Computed values

Pd$_{2}$In$_{3}$ (P-3m1), Ag substituting for Pd, site fraction 1/12
functional: DFT (PBEsol)
density of states within about 0.4 eV of the Fermi level: 0.272 states/eV per atom

Y$_{2}$Cu$_{2}$O$_{5}$ (C2/m), (010) slab, 3.9 Å thick
functional: DFT (PBEsol)
surface energy: 1.20 J/m²

K$_{2}$Cu$_{3}$Ge$_{5}$O$_{14}$ (P-1), neutral O-site vacancy (site 1 of 7), 48-atom host supercell
functional: r2SCAN meta-GGA
remark: doubtful
net spin moment of the cell: 6 μB

Zr$_{8}$C$_{3}$N$_{2}$ (C2/m), (110) slab, 16.7 Å thick
functional: r2SCAN meta-GGA
mean distance to the nearest neighbour: 2.237 Å
distance between the film's outermost nuclei: 15.29 Å
shortest distance between two atoms: 2.116 Å

Pd$_{2}$BiTe$_{3}$ (P-3m1), As substituting for Bi, site fraction 1/6
functional: SOGGA
substitution energy: 0.32 eV

Mg$_{2}$CdY$_{3}$Au$_{2}$Ag (Amm2)
functional: SCAN
remark: doubtful: it includes the strain energy of another functional's geometry
formation energy: -0.78 eV per atom

ordered Sr$_{0.2}$Ca$_{0.8}$S (C2/m), (110) slab, 11.4 Å thick
functional: r2SCAN meta-GGA
electron affinity: 2.27 eV

Au$_{2}$Ag$_{3}$In$_{2}$ (C2/m)
functional: PET-MAD-S 1.6 (machine-learned potential)
shear modulus (Hill average): 12.81 GPa
Young's modulus (Hill average): 36.42 GPa
Poisson's ratio (Hill average): 0.422
longitudinal speed of sound in a polycrystal: 2.819 km/s
transverse speed of sound in a polycrystal: 1.036 km/s
elastic Debye temperature: 131.6 K

copper germanium telluride (Cm), Ir substituting for Ge, site fraction 1/5
functional: PET-OMAD-S (machine-learned potential)
substitution energy: 1.10 eV

Co$_{3}$Pd$_{2}$ (P-6m2)
functional: r2SCAN meta-GGA
density of states within about 0.4 eV of the Fermi level: 0.885 states/eV per atom
spin polarisation near the Fermi level: -67.35 %
largest spin moment on one atom: 2.216 μB

Mg3InLa2PtLi (Cm)
functional: HSEsol
calculated band gap: 0.00 eV

LaCo2As2 (I4/mmm), (101) surface, 3.7 Å film
functional: DFT (PBEsol)
mean distance to the nearest neighbour: 2.376 Å
distance between the film's outermost nuclei: 2.855 Å
shortest distance between two atoms: 2.278 Å